First-principles data

* BaPb₃ (R3̄m, No. 166): r2SCAN meta-GGA average DOS within approximately ±0.4 eV of the Fermi level 0.470 states/eV per atom
* V₂Fe₂PtNi₃ (I4mm, No. 107): PBEsol+DMFT calculated bandgap energy 0.00 eV
* ScSb₅Se₆Te₃ (Cm, No. 8), sheet, 1-layer: rVV10 cleavage energy 0.43 J m-2
* D03 Fe₃Ga, Al_Fe (next to 8 Fe), 1/24 substitution: DFT (PBEsol) average DOS within approximately ±0.4 eV of the Fermi level 1.050 states/eV per atom, spin polarization near the Fermi level -27.83 %, total magnetization of the cell 42.85 Bohr magnetons, largest on-site spin moment 2.434 Bohr magnetons
* ZrTiGe (P6̄2m, No. 189): r2SCAN meta-GGA average DOS within approximately ±0.4 eV of the Fermi level 0.678 states/eV per atom, enthalpy of mixing ΔH_mix from the P6̄2m end members Zr₂Ge and Ti₂Ge 158.5 meV/atom
* MgMnSi (P4/nmm, No. 129): HSE06 hybrid DFT average DOS within approximately ±0.2 eV of the Fermi level 0.300 states/eV per atom, spin polarization near the Fermi level 12.01 %
* Sr3CaAl8 (P3m1), Pb substituting for Al (site 1 of 4), 1 in 24: TASK average DOS within approximately ±0.4 eV of the Fermi level 0.406 states/eV per atom
* V₈Al (C2/m, No. 12): r2SCAN meta-GGA V/N 13.6 Å^3/atom
* PtGaGe (F4̄3m, No. 216): r²SCAN+SOC V/N 17.6 Å^3/atom
* T1-pentamolybdenum trisilicide, Sb_Si (next to 8 Mo and 2 Si), 1/18 substitution: HSE06 hybrid DFT average DOS within approximately ±0.4 eV of the Fermi level 0.499 states/eV per atom
* 6R-CaSi2 (R-3m): SCAN+rVV10 average DOS within approximately ±0.4 eV of the Fermi level 0.149 states/eV per atom
* hcp gold, (112̄0) surface, 8.6 Å thin film: PET-OMat-S (machine-learned potential) surface energy per unit area 0.82 J m-2 [expt.: Au (Fm-3m): mean surface energy 1.41 J/m² (at melting point, in vacuum, zero creep)]
* YPd₂Au₈, (100) film, ~7 Å thick, indexed on the ordered crystal's axes, outermost Au replaced by Li: MVS (remark: doubtful) average DOS within approximately ±0.2 eV of the Fermi level 0.393 states/eV per atom
* Ti₂Fe₃Sb₂ (R3m, No. 160), (112̄0) surface, 4.2 Å thin film: r²SCAN+rVV10 (remark: doubtful: it includes the strain energy of another functional's geometry) surface energy per unit area 2.05 J m-2
* Au6Ag5In, (001) film, about 12 Å thick ({110} on the underlying tetragonal axes), with Pd for the outermost Au: WC calculated bandgap energy 0.00 eV
* FePdNi6 (P-6m2), Co substituting for Ni (site 1 of 2), 1 in 18: HSE06 hybrid DFT average DOS within approximately ±0.4 eV of the Fermi level 0.287 states/eV per atom, spin polarization near the Fermi level -35.65 %, total magnetization of the cell 28.11 Bohr magnetons, largest on-site spin moment 3.448 Bohr magnetons
* Sr₃Ag₂ (R3̄, No. 148), v_Ag⁰, supercell of 30 atoms: r2SCAN meta-GGA average nearest-neighbor outward relaxation at the defect site 0.032 angstrom, max. displacement of host atoms 0.166 angstrom
* CoPt₃ (I4/mmm, No. 139), (100) surface, 5.7 Å thin film: r2SCAN meta-GGA mean nearest-neighbour (NN) spacing 2.659 angstrom, slab thickness d between the centres of the outermost atoms 3.786 angstrom, minimum distance between any two atoms 2.640 angstrom
* Sc₄Ru₂NiGa (R3̄m, No. 166), Ti_Sc (next to 3 Ga, 1 Ni, 4 Ru and 6 Sc), 1/16 substitution: r2SCAN meta-GGA lattice constant a 4.532 angstrom, c lattice constant 22.28 angstrom, avg. dopant–NN distance (14 neighbors) 2.934 angstrom, per-atom volume change ΔV/V0 -0.847 %
* BaSrZn₄AlSn₃ (I2₁2₁2₁, No. 24): DFT-LDA calculated bandgap energy 0.00 eV
* KAg₂PSe₄ (I4̄2m, No. 121), (100) surface, 10.3 Å thin film: r2SCAN meta-GGA conduction band minimum below the vacuum level 3.48 eV
* Ca₈PN₄ (F4̄3m, No. 216): HISS (remark: doubtful: the average over energy may be far from the value at the Fermi level itself, and can even change the other way) average DOS within approximately ±0.4 eV of the Fermi level 0.194 states/eV per atom
* ScGe2BiSe5 (P3m1): HSE06 hybrid DFT average DOS within approximately ±0.4 eV of the Fermi level 0.157 states/eV per atom
* Pt₅Ag (Cmmm, No. 65), (100) surface, 7.9 Å thin film: vdW-DF-C09 work function φ 5.48 eV
* Co₄GaAl₃ (Pmmm, No. 47), Ge_Al (site 2 of 2), 1/12 substitution: DFT (PBEsol) average DOS within approximately ±0.4 eV of the Fermi level 0.591 states/eV per atom
* Sn2Se3 (R-3m), sheet, 3 layers: r²SCAN+D3(BJ) work function φ 5.04 eV
* VPd₂Au₂ (I4/mmm, No. 139): r2SCAN meta-GGA formation energy from the elements -0.16 eV per atom
* LaScPd2 (P4/mmm): r²SCAN+SOC calculated bandgap energy 0.00 eV
* KPdH (Cmcm, No. 63), (100) surface, 13.6 Å thin film: HSE06 hybrid DFT calculated bandgap energy 1.45 eV
* PdAu (Pmma, No. 51), Pd_Au⁰, Au-rich environment, 32 atoms per supercell: PET-OMAD-S (machine-learned potential) energy of formation 0.37 eV
* Hf3Rh2NiInAl2 (Cm), neutral Al-on-Rh antisite, 27-atom cell: r2SCAN meta-GGA average nearest-neighbor outward relaxation at the defect site 0.068 angstrom, max. displacement of host atoms 0.155 angstrom
* Ga2BN3 (Imm2): HSE06 hybrid DFT calculated bandgap energy 4.10 eV